With GGA-PBEsol, we obtain for the NiPt2Co(110) surface (Pmm2, No. 25) (8.6 Å film) a work function of 5.46 eV.

With r²SCAN, we obtain for Ga substituting for Al (Ga(Al)) (6-fold site) in Al7Ag2Y3 (C2/m, No. 12) (1 in 21) a lattice constant a of 9.578 Å, a lattice constant b of 5.528 Å, a lattice constant c of 9.317 Å, a mean distance from the doped site to its 6 nearest neighbours of 2.732 Å and a change in volume per atom of -0.206 %.

With GGA-PBEsol, we obtain for a neutral Mg vacancy (V(Mg)) in Co9Mg2Ca (R-3m, No. 166) (36-atom cell) a density of states within about 0.4 eV of the Fermi level of 1.208 states/eV per atom, a spin polarisation near the Fermi level of -66.91 %, a net spin moment of the cell of 40.97 μB and a largest spin moment on one atom of 1.695 μB.

Calculations on the In4HgAs4Se(11-20) surface (R3m, No. 160) (6.5 Å film) with HSE yield an ionization potential of 5.42 eV.

With HSE, we obtain for Mg9Ca2Sr (R-3m, No. 166) a density of states within about 0.4 eV of the Fermi level of 0.508 states/eV per atom.

Calculations on Co substituting for Ni (Co(Ni)) in Ni6ScSi6 (P-31m, No. 162) (1 in 18) with GGA-PBEsol yield a substitution energy of -0.03 eV.

Calculations on Ge substituting for Ga (5-fold site) in SrPtCuGa2 (Cmme) (1 in 12) with BEEF-vdW (remark: doubtful: it includes the strain energy of another functional's geometry) yield a substitution energy of -0.06 eV.

With r²SCAN, we obtain for the Ni2Co2Fe3(11-20) surface (R3m, No. 160) (6.2 Å film) a density of states within about 0.2 eV of the Fermi level of 0.743 states/eV per atom, a spin polarisation near the Fermi level of -60.83 % and a largest spin moment on one atom of 3.233 μB.

Calculations on the (111) surface of Y6Al2N (Fm-3m) (5.5 Å film) with PET-MAD-S 1.6 (machine-learned potential) yield a surface energy of 1.09 J/m2.

Calculations on Ta substituting for W (Ta(W)) in Al5W (C2/c, No. 15) (1 in 6) with HSE yield a density of states within about 0.4 eV of the Fermi level of 0.190 states/eV per atom.

Calculations on the SnZn2SiN4(010) surface (Pmn21, No. 31) (11.2 Å film) with GGA-PBEsol yield a surface energy of 1.15 J/m2.

Calculations on the ordered Mg0.75Zn0.25Au(110) surface (P4/mmm, No. 123) (6.9 Å film) with r²SCAN yield a surface energy of 0.87 J/m2.

Calculations on the (101) surface of SrHF (P4/nmm) (13.3 Å film) with PBEsol+D3 (remark: doubtful: it includes the strain energy of another functional's geometry) yield a surface energy of 0.53 J/m2.

Calculations on Cl substituting for N (Cl(N)) in pyrite-type GeN2 (6.25% Cl) with HSE yield a calculated widest gap near the Fermi level of 2.523 eV and a calculated gap between filled and empty levels of 2.523 eV.

Calculations on a two-dimensional crystal of RhAg2Cl6 (R-3, No. 148) (1 layer) with r²SCAN+D3(BJ)-ATM+SOC yield a work function of 6.98 eV.

With PET-OMat-S (machine-learned potential), we obtain for the Al4Pu(100) surface (Imma, No. 74) (6.6 Å film) (remark: not the ground state) a surface energy of 1.16 J/m2.